DFT results

formula, system, functional, remark, result
the reaction SiH2F2* → SiHF2* + H* on Mo(110), -, rev-vdW-DF2, not checked against measurements, ΔE_rxn (species adsorbed separately) -0.23 eV
bare W(110) surface, "reaction [C5H13O2Si]* + Ru(tmm)(CO)3 → [C5H13O2Si]Ru(tmm)(CO)2* + CO (Ru(tmm)(CO)3 = tricarbonyl(trimethylenemethane)ruthenium) at a full inhibitor layer of trimethoxy(propyl)silane (bound by Si(nPr)(OMe)3 → SiC5H13O2* + CH2O* + ½ H2; 2.0 per nm²), 1.48 nm² periodic slab model", rev-vdW-DF2//r2SCAN+rVV10, not checked against measurements, "ΔE, separated reactants → adsorbed products 1.15 eV"
PSG with a cation fraction P/(P + Si) of 1/9 (model Si32P4O74), "reaction P=O + HF → P(F)-OH of one molecule with one P=O bond, at one 1.45 Å bond picked for a low product, with the attacked P bonded to 4 O, and the double bond's O to 1 P", r2SCAN on r2SCAN+rVV10 geometries, the same calculation in r2SCAN+rVV10 missed its lab check on reaction energies; the glass is a bond-switching model, E(product) − E(empty glass) − E(free molecule) -0.32 eV
reaction HF* + O* → OH* + F* on Al-terminated θ-CuAl2(001), -, r2SCAN+rVV10//rev-vdW-DF2, not checked against measurements, ΔE_rxn (species adsorbed separately) -1.06 eV